First-principles data

Compound  Symmetry  Case  Functional  Remark  Result
Sr2Zn4AlInSi2  C2  -  DFT-HSE06  -  N(E) within ~0.4 eV of EF 0.193 states/eV per atom; maximum phonon frequency at Γ (simulation cell) 330.9 cm-1; ΔE_mix vs. Imm2 SrZn2AlSi and Imm2 SrZn2InSi 0.584 meV per atom
Mo3SnS7Se  P3m1  -  vdW-DF-cx  -  N(E) within ~0.4 eV of EF 0.109 states/eV per atom
T′-La438  -  -  DFT-r2SCAN  -  N(E) within ~0.4 eV of EF 0.165 states/eV per atom; maximum site-projected spin moment 0.717 μB
Ca3Y2ScPt6  C2  -  BEEF-vdW  -  N(E) within ~0.4 eV of EF 0.502 states/eV per atom; ΔE_mix vs. Amm2 CaYPt2 and Amm2 CaScPt2 2.761 meV per atom
Pt3ZrS5Te3  P3m1  -  rVV10  -  N(E) within ~0.4 eV of EF 0.328 states/eV per atom; G_VRH 27.18 GPa; modulus of elasticity (Hill average) 68.06 GPa; elastic constant C11 133.4 GPa; elastic constant C12 40.17 GPa; elastic constant C13 26.54 GPa
V4MoW3  Fmmm  -  r2SCAN+SOC  -  N(E) within ~0.4 eV of EF 0.916 states/eV per atom; ΔE_mix vs. Cmmm VMo and Cmmm VW 1.214 meV per atom
WRe3S6Te2  P3m1  -  DFT-PBEsol  -  N(E) within ~0.4 eV of EF 0.608 states/eV per atom; electron spin polarization in an energy window around EF 4.74 %; maximum site-projected spin moment 0.220 μB
TaZr2C3  P4/nmm  -  DFT-r2SCAN  -  N(E) within ~0.4 eV of EF 0.222 states/eV per atom
La4Ir4NiPd  C2/m  -  HSE03  -  N(E) within ~0.4 eV of EF 0.478 states/eV per atom
CaFeCoSiP  Imm2  -  DFT-HSE06  -  N(E) within ~0.4 eV of EF 0.244 states/eV per atom; maximum phonon frequency at Γ (simulation cell) 421.7 cm-1; ΔE_mix vs. I4mm CaCo2SiP and I4mm CaFe2SiP -34.35 meV per atom
Ti2NbNi  Cmmm  -  WC  -  N(E) within ~0.4 eV of EF 1.184 states/eV per atom
Ba3CuAg2O6  C2/m  -  DFT-HSE06  -  N(E) within ~0.4 eV of EF 0.126 states/eV per atom; ΔE_mix vs. P4/mmm BaCuO2 and P4/mmm BaAgO2 -19.25 meV per atom
FeMn4  I4/m  at 8 GPa  r2SCAN+SOC  -  N(E) within ~0.4 eV of EF 0.865 states/eV per atom; maximum site-projected spin moment 2.265 μB; magnitude of the largest atomic orbital magnetic moment 0.031 μB
Mg2CdSc6Ga3  Cmmm  -  r2SCAN+SOC  -  N(E) within ~0.4 eV of EF 0.656 states/eV per atom
Cr3WSb8  P422  -3.6% biaxial strain in the (110) plane  optPBE-vdW  -  N(E) within ~0.4 eV of EF 0.675 states/eV per atom; electron spin polarization in an energy window around EF 28.16 %; maximum site-projected spin moment 2.770 μB; energy difference ΔE with respect to the unstrained lattice 32.66 meV per atom; half-trace of the in-plane stress tensor (compression negative) -7.067 GPa
Sr2NiCuP2  Amm2  -  DFT (LDA)  doubtful  N(E) within ~0.4 eV of EF 0.412 states/eV per atom